Calculated properties

F5 Li2 Mn1 (P-1); r2SCAN+rVV10; calculated smallest direct band-gap energy Eg,dir 1.22 eV
Cu3MoO6 (P-1); HSE06; calculated smallest direct band-gap energy Eg,dir 2.02 eV
tetraphosphorus hexaoxide (P21/m); r2SCAN+D4; calculated smallest direct band-gap energy Eg,dir 3.97 eV
CaPoO3 (P63); HSE06; calculated smallest direct band-gap energy Eg,dir 5.47 eV
In2 Pd1 Te4 (I4/m); r2SCAN; calculated smallest direct band-gap energy Eg,dir 1.46 eV
Al1 Na1 S4 Si1 (I-4); HSEsol; calculated smallest direct band-gap energy Eg,dir 4.44 eV; crystal density 2.08 g/cm^3; formation energy with respect to competing phases 5 meV per atom
NaBiO2 (Fdd2); HSE06; calculated smallest direct band-gap energy Eg,dir 2.46 eV
cesium fluoroborate (I41/amd); HSE06; calculated smallest direct band-gap energy Eg,dir 10.40 eV
Cs2KAgF6 (Fm-3m); HSE06; calculated smallest direct band-gap energy Eg,dir 3.09 eV
Be1 Fe1 Si1 (Fdd2); r2SCAN; calculated smallest direct band-gap energy Eg,dir 1.14 eV
RbYCl4 (P-1); r2SCAN0; calculated smallest direct band-gap energy Eg,dir 7.46 eV; crystal density 2.65 g/cm^3
LiAl(SO4)2 (Cm); PBE0; calculated smallest direct band-gap energy Eg,dir 8.62 eV; crystal density 2.51 g/cm^3
K2Sc2GeS5 (R3m); HSE06; calculated smallest direct band-gap energy Eg,dir 2.69 eV
vanadium(IV) oxide (P21/c); HSE06; calculated smallest direct band-gap energy Eg,dir 2.17 eV; crystal density 4.19 g/cm^3 [measured: density = 4.654 g/cm³]
Cs2 I1 Sn1 (I-4); HSE06; calculated smallest direct band-gap energy Eg,dir 1.90 eV
As2 Ba2 Hg1 (Cmce); HSE06; calculated smallest direct band-gap energy Eg,dir 1.12 eV
Ag1 Ba1 P1 (I41md); HSE06; calculated smallest direct band-gap energy Eg,dir 0.84 eV
Al(CO3)(OH)·H2O (Cc); HSE06; calculated smallest direct band-gap energy Eg,dir 6.95 eV; crystal density 2.27 g/cm^3; formation energy with respect to competing phases 25 meV per atom
K3 O3 Tm1 (C2/m); HSE06 (remark: 4f levels left out); calculated smallest direct band-gap energy Eg,dir 3.73 eV
CsBaI3 (Pnma); r2SCAN+rVV10; calculated smallest direct band-gap energy Eg,dir 3.90 eV
Co1 Na2 S2 (Ibam); HSE06; calculated smallest direct band-gap energy Eg,dir 3.60 eV; crystal density 2.68 g/cm^3
dirubidium molybdate (Fd-3m); HSE06; calculated smallest direct band-gap energy Eg,dir 6.17 eV
Cu3I2Cl (C2/m); HSE06+D3; calculated smallest direct band-gap energy Eg,dir 2.94 eV; crystal density 5.61 g/cm^3; formation energy with respect to competing phases 31 meV per atom
B1 Li1 Mg1 N2 (I-4m2); HSE06; calculated smallest direct band-gap energy Eg,dir 4.70 eV
K1 Ni1 O4 Sn1 (C2/m); r2SCAN; calculated smallest direct band-gap energy Eg,dir 0.65 eV
Ba2CdSb2 (Cmc21); PBE; calculated smallest direct band-gap energy Eg,dir 0.50 eV
Lu1 O6 Sb1 Sr2 (Fm-3m); r2SCANh; calculated smallest direct band-gap energy Eg,dir 5.45 eV; crystal density 6.81 g/cm^3; formation energy with respect to competing phases 36 meV per atom [measured: density = 6.9 g/cm³ (cubic)]
Nd2CrO4 (I4/mmm); r2SCAN (remark: 4f levels left out); calculated smallest direct band-gap energy Eg,dir 2.36 eV
Cd1 Cs1 Dy1 Se3 (Cmcm); HSE06 (remark: 4f levels left out); calculated smallest direct band-gap energy Eg,dir 3.11 eV [measured: band gap = 2.51 eV (single crystal, (001) face)]
sodium lanthanum titanate (I-42m); HSE06; calculated smallest direct band-gap energy Eg,dir 3.61 eV; crystal density 5.15 g/cm^3
silver tetrathioarsenate (Pmn21); HSE06; calculated smallest direct band-gap energy Eg,dir 1.73 eV
Ac1 Bi1 O6 Ra2 (C2/m); HSE06; calculated smallest direct band-gap energy Eg,dir 3.78 eV